DFT results

1. zinc silicon arsenide (space group P-42c), start: r²SCAN, carriers: holes: G0W0@r2SCAN hole mass by G0W0, in the lightest direction 0.28 mₑ, hole mass by G0W0, in the heaviest direction 0.41 mₑ, assured density-of-states mass of the holes by G0W0 0.33 mₑ, complexity factor of the holes by G0W0 0.9, assured complexity factor of the holes by G0W0 0.9